Simulation summary

We ran ωB97M-V//PBE0-D3(BJ) on the gas-phase reaction TiI(OMe)3 → Ti(OMe)3 + I (remark: unsure, as CCSD(T) disagrees) and found that its bond dissociation enthalpy, ΔH_298 is 250.9 kJ/mol, its Gibbs free energy change of the reaction at 298 K and 1 bar is 200 kJ/mol, its Gibbs free energy change of the reaction at 500 K and 1 bar is 165 kJ/mol and its Gibbs free energy change of the reaction at 700 K and 1 bar is 129 kJ/mol.

We ran ωB97M(2)//PBE0-D3(BJ) on the gas-phase reaction Al(triaz)3 → Al(triaz)2 + triaz (triaz: 1,3-diisopropyltriazenido) (remark: not checked against measurements) and found that its bond dissociation enthalpy, ΔH_298 is 458.0 kJ/mol.

We ran r2SCAN-D4//PBE0-D3(BJ) on the gas-phase reaction MoCl5(SMe2) → MoCl5 + Me2S (remark: this method missed its lab check) and found that its bond dissociation enthalpy, ΔH_298 is 82.2 kJ/mol.

We ran r2SCAN-D4//PBE0-D3(BJ) on the gas-phase reaction ReCl2 → ReCl + Cl (remark: a ground state's spin is unsure) and found that its bond dissociation enthalpy, ΔH_298 is 488.3 kJ/mol.

We ran PBE0-D3(BJ) on the gas-phase reaction MoF4Cl → MoF4 + Cl and found that its bond dissociation enthalpy, ΔH_298 is 262.3 kJ/mol and its ΔS_rxn at 298 K and 1 bar is 140 J/(mol K).

We ran ωB97M(2)//PBE0-D3(BJ) on the gas-phase reaction InMe2(dmae) → InMe2 + dmae (dmae: 2-dimethylaminoethoxo) (remark: not checked against measurements) and found that its bond dissociation enthalpy, ΔH_298 is 406.8 kJ/mol.

We ran r2SCAN-D4//PBE0-D3(BJ) on the gas-phase reaction BCl2(OSiMe3) → BCl2 + OSiMe3 (remark: not checked against measurements) and found that its bond dissociation enthalpy, ΔH_298 is 594.6 kJ/mol.

When the gas-phase reaction PtF3 → PtF2 + F is calculated with r2SCAN-D4//PBE0-D3(BJ) (remark: not checked against measurements; spin-orbit coupling is treated only roughly), the bond dissociation enthalpy, ΔH_298 is 235.5 kJ/mol.

When the gas-phase reaction GaMe2(tBu) → GaMe2 + tBu is calculated with PBE0-D3(BJ) (remark: not checked against measurements), the bond dissociation enthalpy, ΔH_298 is 249.4 kJ/mol and the ΔS_rxn at 298 K and 1 bar is 176 J/(mol K).

We ran r2SCAN-D4//PBE0-D3(BJ) on the gas-phase reaction SnEt3 → SnEt2 + Et and found that its bond dissociation enthalpy, ΔH_298 is 145.9 kJ/mol.

When the gas-phase reaction In(SiH3)Cl2 → InCl2 + SiH3 is calculated with ωB97M(2)//PBE0-D3(BJ) (remark: not checked against measurements), the bond dissociation enthalpy, ΔH_298 is 261.2 kJ/mol.

We ran PBE0-D3(BJ) on the gas-phase reaction Y(hmds)3 → Y(hmds)2 + hmds (hmds: bis(trimethylsilyl)amido) (remark: not checked against measurements; the functionals disagree widely) and found that its bond dissociation enthalpy, ΔH_298 is 493.0 kJ/mol and its ΔS_rxn at 298 K and 1 bar is 257 J/(mol K).